DFT results

compound  space group  theory  result  measured
PdBr₂ (palladium dibromide)  R3̄m, #166  HSE  computed lowest direct bandgap 1.93 eV  -
BeNaSb  P6̄m2, #187  HSEsol  computed lowest direct bandgap 1.91 eV; theoretical density 3.66 g/cm^3; formation energy with respect to competing phases 29 meV atom⁻¹  BeNaSb (Ni2In type, P63/mmc): density 3.71 g/cm³ (directly measured density)